Simulation summary

With collision-limit rate theory on r²SCAN-D4//ωB97X-D3(BJ), we obtain for the vapor-phase conversion of AlCl3 to Al((CH3)3CNH)Cl2 by protonolysis with (CH3)3CNH2 (byproduct HCl) (remark: the same calculation in ωB97M-V missed its lab check on rates; no saddle was found, and the real rate may be far lower; the pair may be trapped as a complex) a log10 of an upper limit on the rate constant (cm³ molecule⁻¹ s⁻¹) at 100 °C in the high-pressure limit of -18.2, a log10 of an upper limit on the rate constant (cm³ molecule⁻¹ s⁻¹) at 200 °C in the high-pressure limit of -16.6, a log10 of an upper limit on the rate constant (cm³ molecule⁻¹ s⁻¹) at 300 °C in the high-pressure limit of -15.5 and a log10 of an upper limit on the rate constant (cm³ molecule⁻¹ s⁻¹) at 400 °C in the high-pressure limit of -14.8.
Calculations on the reaction O-H* + Hf(MeCp)2Me2 → O-Hf(MeCp)2Me* + CH4 (Hf(MeCp)2Me2 = dimethylbis(methylcyclopentadienyl)hafnium) at a full inhibitor layer of bis(dimethylamino)dimethylsilane (bound by SiMe2(NMe2)2 + H* → SiC4H12N* + C2H7N; 2.1 per nm²), less one molecule per cell, on amorphous SiO2 with 4.1 OH per nm² (1.45 nm² cell, gas at 10 Pa) with transition-state theory on optB88-vdW//r²SCAN+rVV10 (remark: not checked against measurements; one patch of a glass that a learned potential made; the reference layer relaxed to a lower form; the slab has a lower form; with estimated vibrations) yield a base-10 logarithm of the per-site net rate in s⁻¹ at 150 °C, assuming no competing reactions of 0.6, a base-10 logarithm of the per-site net rate in s⁻¹ at 250 °C, assuming no competing reactions of 0.0 and a base-10 logarithm of the per-site net rate in s⁻¹ at 350 °C, assuming no competing reactions of -0.4.
With LC-ωPBE-D3(BJ)/SMD//B3LYP-D4 with no outer waters, we obtain for the aqueous conversion of [Cu(C4H4NO2)(H2O)4]⁺ (square pyramidal, doublet, ligand bound by 1 amide N) to [Cu(C4H4NO2)(H2O)5]⁺ (octahedral, doublet, ligand bound by 1 amide N) (balanced by liquid water; ligand, in any protonation state: succinimidate) (remark: not checked against measurements) a standard Gibbs energy change at 25 °C of 8.9 kJ mol⁻¹.
With r²SCAN on HSE06 geometries, we obtain for a pair made of an indium vacancy defect and zinc incorporated on the indium sublattice in cubic In2O3 (charge -1, spin 1/2, on the In site with 6 O at a mean 2.18 Å and the In site with 6 O at a mean 2.19 Å, about C1 symmetry, nucleus: O with 1 O at 1.31 Å and 1 In at 2.47 Å, with the most spin) a ¹⁷O quadrupolar coupling constant C_Q of 15.2 MHz and a Voronoi atomic spin population ρ of 0.532 electrons.
With PBE0-D3(BJ)//ωB97X-D3(BJ), we obtain for gas-phase dissociative attachment (e + W(CF3)Cl5 → CF3⁻ + WCl5) (remark: not checked against measurements) an E_th (thermochemical, 0 K) of -0.71 eV.
With ωB97M-V//r²SCAN+rVV10, we obtain for pyridine adsorbed on diamond(100)-(2×1), with one H on each dimer atom (coverage 0.99 per nm², intact) (remark: not checked against measurements) an adsorption energy, defined as E(adsorbate/surface) − E(surface) − E(free adsorbate) of -0.49 eV.
With r²SCAN+rVV10//rev-vdW-DF2, we obtain for the reaction AlCpI* → AlI* + (Cp)* on Al-terminated Al3Ti(110) (remark: this method puts whole depositions too far uphill) a reaction energy with each species adsorbed separately of 0.40 eV.
Calculations on the reaction Co(CH2CHCH2)(CO)3* → Co(CO)3* + CH2CHCH2* on Co/Si-terminated CoSi(100) with rev-vdW-DF2 yield a Co-C bond length in the transition state (breaking bond) of 3.00 Å, a magnitude of the TS imaginary frequency with the slab atoms held fixed of 199 1/cm, a total net Bader charge of the adsorbed species in the TS geometry of -1.37 e and a ZPE correction to E_a,fwd of -0.07 eV.
With r²SCAN on r²SCAN+rVV10 geometries, we obtain for a surface Si atom (bonded to 4 Ni and Si, and to O of the adsorbate; level with the adsorbate-free surface's top heavy atom) beside intact adsorbed EtOH on clean (010) face of orthorhombic NiSi (Pnma, shortest axis b) (coverage 0.89 per nm²) (remark: the thin slab distorts; the surface is metastable, as it has a lower form) a Bader effective charge of silicon in the ground state of 0.77 e and a final-state Bader charge of Si, including the core-hole charge of 0.06 e.
With ωB97M-V/SMD//B3LYP-D4 with 12 explicit outer waters, we obtain for [Ca(OH)(H2O)6]⁺ dissolved in water (capped trigonal prismatic, singlet) a mean IAO-derived total charge carried by the outer-shell waters of 0.18 e.
Calculations on electron-impact ion-pair formation from gas-phase NbF5(PH3) producing NbF5⁻ and PH3⁺ with ωB97M-V//ωB97X-D3(BJ) (remark: not checked against measurements) yield an E_th (thermochemical, 0 K) of 8.35 eV.
With ωB97M-V//ωB97X-D3(BJ), we obtain for gaseous CuCl(PH3) (name: chloro(phosphine)copper) (remark: not checked against measurements) a vertical IP of 9.36 eV, an AEA of 0.07 eV and an anion vertical electron detachment energy (VEDE) of 0.57 eV.
With ωB97M-V//ωB97X-D3(BJ), we obtain for gaseous B(OH)2 (name: dihydroxoboron) a B 2s weight in the excess-electron MO of the relaxed anion of 38 %, a B 2p weight in the excess-electron MO of the relaxed anion of 29 %, an O 2p weight in the excess-electron MO of the relaxed anion of 13 %, a contribution from outside the free atoms' occupied shells to the extra electron's orbital in the optimised anion of 17 % and an RMS orbital radius of the additional electron in the relaxed negative ion of 1.9 Å.
With r²SCAN ΔSCF on r²SCAN+rVV10 geometries, we obtain for a C atom (bonded to 2 H, C and Zn, and to Mo of the surface) of intact adsorbed ZnEt2 on Mo(110), with half a layer of O in threefold hollows (2×1) (coverage 0.89 per nm²) (remark: its lab check passed, but had no case like this; at best metastable, as a reacted form is lower) a C 1s core-level binding energy relative to E_F (calibrated against one experimental peak) of 283.29 eV.
With rev-vdW-DF2, we obtain for the reaction CH2CHO* → CH2CO* + H* on Ru(0001) (remark: not checked against measurements) a reaction energy with each species adsorbed separately of -0.29 eV.
Calculations on gaseous H2SO4 (name: sulfuric acid) with ωB97M-V//ωB97X-D3(BJ) yield a vertical IP of 12.34 eV and an adiabatic ionization potential of 11.36 eV.